First-principles data

Calculations on the reaction N-H* + ZrCl4 → N-ZrCl3* + HCl (first ligand exchange) on Si(100)-2×1 surface with one NH2 and one H per dimer and all NH2 groups aligned on one side of the row (cell area 1.18 nm²) with r2SCAN+rVV10 yield a ΔE_ZPE for the forward barrier from the adsorbed state of -0.02 eV, a zero-point correction to E_TS − E(separated reactants) of 0.04 eV, a zero-point energy correction to the adsorption energy before reaction of 0.06 eV and a ZPE(separated products) − ZPE(separated reactants) of -0.10 eV.
With r2SCAN+rVV10, we obtain for the etch step (*O)3SiF + HF(g) → (*O)2SiF2 + *OH (HF breaking the Si-O back bond) on amorphous SiO2 with 4.1 OH per nm² (at a site where one Si atom starts bonded to F at 1.59, O at 1.60, O at 1.63, O at 1.63 Å, 1.45 nm² cell) (remark: one patch of a glass that a learned potential made; one site of one small amorphous model; the reference surface relaxed to a lower form; the surface is metastable, as it has a lower form) a zero-point vibrational energy correction to the barrier from the adsorbed state of -0.09 eV, a zero-point contribution to the energy of the transition state above the separated reactants of -0.01 eV, a zero-point correction to the adsorption energy before reaction of 0.08 eV and a zero-point contribution to the reaction energy, referenced to the separated reactants and taken to the product of 0.10 eV.
Calculations on the etch step (*Ge)(*GeH)(*Si)SiH + HF(g) + HF(g) → (*Ge)(*GeH)(*Si)SiF + HF(g) + H2(g) (HF replacing H, with a second HF as the proton's relay) on Si0.5Ge0.5(100)-(2×1), with one H on each dimer atom (at a site where one Si atom starts bonded to H at 1.49, Si at 2.36, Ge at 2.40, Ge at 2.45 Å, 1.22 nm² cell) with r2SCAN+rVV10 (remark: one random arrangement of the alloy) yield a zero-point vibrational energy correction to the barrier from the adsorbed state of -0.11 eV, a zero-point contribution to the energy of the transition state above the separated reactants of 0.01 eV, a ZPVE correction to the pre-reaction co-adsorption energy of both molecules of 0.12 eV and a ΔE_ZPE for the reaction, from isolated reactants to isolated products of -0.12 eV.